DFT results

When fcc Ir in Fm-3m (+1.2% uniaxial strain along [001]) is calculated with PBEsol, the in-plane ρλ product is 3.730 10⁻¹⁶ Ω m², the out-of-plane (c-axis) ρλ product is 3.623 10⁻¹⁶ Ω m², the strain energy is 3.275 meV/atom and the applied uniaxial stress (σ > 0 for tension) is 6.092 GPa.
We ran PBEsol on C1 Nb1 Ti1 in P3m1 and found that its in-plane ρλ product is 8.067 10⁻¹⁶ Ω m² and its out-of-plane (c-axis) ρλ product is 9.632 10⁻¹⁶ Ω m².
When body-centered tetragonal In ((001) plane strained biaxially by +1%) is calculated with LDA, the in-plane ρλ product is 7.015 10⁻¹⁶ Ω m² and the out-of-plane (c-axis) ρλ product is 7.560 10⁻¹⁶ Ω m².
When TiMoC in I-4m2 is calculated with r2SCAN, the in-plane ρλ product is 17.29 10⁻¹⁶ Ω m², the out-of-plane (c-axis) ρλ product is 15.50 10⁻¹⁶ Ω m², the Poisson's ratio (Voigt–Reuss–Hill average) is 0.288, the isotropic aggregate V_P is 7.131 km/s, the transverse elastic wave velocity in the polycrystal is 3.889 km/s and the θ_D from elastic constants is 550.5 K.
When gamma TiAl is calculated with vdW-DF-cx, the in-plane ρλ product is 8.142 10⁻¹⁶ Ω m² and the out-of-plane (c-axis) ρλ product is 10.36 10⁻¹⁶ Ω m².
We ran PBEsol on Al3 W2 in I4/mmm and found that its in-plane ρλ product is 11.32 10⁻¹⁶ Ω m², its out-of-plane (c-axis) ρλ product is 14.25 10⁻¹⁶ Ω m² and its Poisson's ratio (Voigt–Reuss–Hill average) is 0.323.
When Al1 Ba1 Si1 in P-6m2 is calculated with r2SCAN, the in-plane ρλ product is 17.98 10⁻¹⁶ Ω m² and the out-of-plane (c-axis) ρλ product is 45.88 10⁻¹⁶ Ω m².
When hcp Zn in P63/mmc is calculated with PBEsol, the in-plane ρλ product is 10.13 10⁻¹⁶ Ω m² and the out-of-plane (c-axis) ρλ product is 7.896 10⁻¹⁶ Ω m².
We ran PBEsol on fluorite-type CoSi2 in Fm-3m (-1% uniaxial deformation along [001]) and found that its in-plane ρλ product is 9.121 10⁻¹⁶ Ω m², its out-of-plane (c-axis) ρλ product is 9.427 10⁻¹⁶ Ω m², its strain energy is 0.581 meV/atom and its applied uniaxial stress (σ > 0 for tension) is -1.518 GPa.
When β-Sn in I41/amd (at a pressure of 8 GPa) is calculated with PBEsol, the in-plane ρλ product is 7.493 10⁻¹⁶ Ω m² and the out-of-plane (c-axis) ρλ product is 8.433 10⁻¹⁶ Ω m².
When Au ((001) plane strained biaxially by -1%) is calculated with LDA, the in-plane ρλ product is 8.423 10⁻¹⁶ Ω m² and the out-of-plane (c-axis) ρλ product is 8.240 10⁻¹⁶ Ω m².
We ran PBEsol on C1 Mo1 N2 Ti2 in I4mm and found that its in-plane ρλ product is 5.595 10⁻¹⁶ Ω m², its out-of-plane (c-axis) ρλ product is 28.21 10⁻¹⁶ Ω m², its Poisson's ratio (Voigt–Reuss–Hill average) is 0.275, its isotropic aggregate V_P is 8.841 km/s, its transverse elastic wave velocity in the polycrystal is 4.929 km/s and its θ_D from elastic constants is 766.9 K.
When Ag1 Ti2 in I4/mmm is calculated with PBE, the in-plane ρλ product is 16.81 10⁻¹⁶ Ω m² and the out-of-plane (c-axis) ρλ product is 10.17 10⁻¹⁶ Ω m².
We ran r2SCAN on Ge1 W1 in P-6m2 and found that its in-plane ρλ product is 30.38 10⁻¹⁶ Ω m² and its out-of-plane (c-axis) ρλ product is 14.58 10⁻¹⁶ Ω m².
We ran PBEsol on ordered Ta0.5Nb0.5B in P-6m2 (keeping the TaNbC2 lattice) and found that its in-plane ρλ product is 51.68 10⁻¹⁶ Ω m² and its out-of-plane (c-axis) ρλ product is 23.96 10⁻¹⁶ Ω m².
We ran PBEsol on B2 RuAl in Pm-3m (ε_biax = +2.4% in the (001) plane, all other strains zero) and found that its in-plane ρλ product is 5.774 10⁻¹⁶ Ω m², its out-of-plane (c-axis) ρλ product is 5.526 10⁻¹⁶ Ω m² and its mean in-plane stress σ_∥ (positive = tensile) is 10.49 GPa.
When B2 CoAl in Pm-3m (-1% biaxial strain in the (001) plane) is calculated with PBEsol, the in-plane ρλ product is 18.00 10⁻¹⁶ Ω m², the out-of-plane (c-axis) ρλ product is 14.11 10⁻¹⁶ Ω m², the strain energy is 2.483 meV/atom and the mean in-plane stress σ_∥ (positive = tensile) is -3.358 GPa.
We ran r2SCAN on Pt2 Si1 in I4/mmm (at a pressure of 6 GPa) and found that its in-plane ρλ product is 17.18 10⁻¹⁶ Ω m² and its out-of-plane (c-axis) ρλ product is 6.163 10⁻¹⁶ Ω m².
When NaCl-type YS ((001) plane strained biaxially by +0.8%) is calculated with r2SCAN, the in-plane ρλ product is 10.19 10⁻¹⁶ Ω m², the out-of-plane (c-axis) ρλ product is 9.757 10⁻¹⁶ Ω m², the strain energy is 2.232 meV/atom and the mean in-plane stress σ_∥ (positive = tensile) is 2.017 GPa.
When Cu1 Rh1 in P-3m1 is calculated with PBEsol, the in-plane ρλ product is 6.146 10⁻¹⁶ Ω m² and the out-of-plane (c-axis) ρλ product is 7.881 10⁻¹⁶ Ω m².
We ran PBEsol on fluorite-type AuGa2 (+2.4% uniaxial deformation along [001]) and found that its in-plane ρλ product is 10.66 10⁻¹⁶ Ω m², its out-of-plane (c-axis) ρλ product is 9.425 10⁻¹⁶ Ω m², its strain energy is 0.296 meV/atom and its applied uniaxial stress (σ > 0 for tension) is 0.439 GPa.
We ran r2SCAN on PtRu2 in P-3m1 and found that its in-plane ρλ product is 3.887 10⁻¹⁶ Ω m² and its out-of-plane (c-axis) ρλ product is 8.254 10⁻¹⁶ Ω m².
We ran r2SCAN on V in Im-3m (ε_biax = +1% in the (001) plane, all other strains zero) and found that its in-plane ρλ product is 3.629 10⁻¹⁶ Ω m², its out-of-plane (c-axis) ρλ product is 3.578 10⁻¹⁶ Ω m², its strain energy is 3.361 meV/atom and its mean in-plane stress σ_∥ (positive = tensile) is 4.128 GPa.
When Al1 Ta2 Ti1 in P4/mmm (keeping the TiW2Al lattice) is calculated with r2SCAN, the in-plane ρλ product is 9.051 10⁻¹⁶ Ω m² and the out-of-plane (c-axis) ρλ product is 7.389 10⁻¹⁶ Ω m².
We ran PBEsol on NiAs-type SnCu (at a pressure of 2 GPa) and found that its in-plane ρλ product is 8.367 10⁻¹⁶ Ω m² and its out-of-plane (c-axis) ρλ product is 10.07 10⁻¹⁶ Ω m².
We ran PBEsol on hexagonal close-packed Ti (at a pressure of 9 GPa) and found that its in-plane ρλ product is 11.94 10⁻¹⁶ Ω m² and its out-of-plane (c-axis) ρλ product is 9.087 10⁻¹⁶ Ω m².
When Ga2 V1 in P6/mmm is calculated with r2SCAN, the in-plane ρλ product is 16.59 10⁻¹⁶ Ω m² and the out-of-plane (c-axis) ρλ product is 9.445 10⁻¹⁶ Ω m².
We ran RPBE on Cu in Fm-3m (+2.25% biaxial strain in the (001) plane, other dimensions held) and found that its in-plane ρλ product is 7.110 10⁻¹⁶ Ω m², its out-of-plane (c-axis) ρλ product is 7.175 10⁻¹⁶ Ω m², its strain energy is 9.524 meV/atom and its mean in-plane stress σ_∥ (positive = tensile) is 4.925 GPa.
When Pt1 Te1 in P-6m2 (keeping the ZrTe lattice) is calculated with r2SCAN, the in-plane ρλ product is 10.77 10⁻¹⁶ Ω m² and the out-of-plane (c-axis) ρλ product is 7.821 10⁻¹⁶ Ω m².
We ran PBEsol on bcc Li ((111) plane strained biaxially by -0.75%) and found that its in-plane ρλ product is 9.333 10⁻¹⁶ Ω m², its out-of-plane (c-axis) ρλ product is 9.392 10⁻¹⁶ Ω m², its strain energy is 0.168 meV/atom and its mean in-plane stress σ_∥ (positive = tensile) is -0.213 GPa.
We ran PBE+D3 on hcp Mg ((0001) plane strained biaxially by +1.5%) and found that its in-plane ρλ product is 9.714 10⁻¹⁶ Ω m², its out-of-plane (c-axis) ρλ product is 9.241 10⁻¹⁶ Ω m² and its mean in-plane stress σ_∥ (positive = tensile) is 1.200 GPa.
When Pd1 Te2 in P-3m1 is calculated with r2SCAN, the in-plane ρλ product is 13.54 10⁻¹⁶ Ω m² and the out-of-plane (c-axis) ρλ product is 15.70 10⁻¹⁶ Ω m².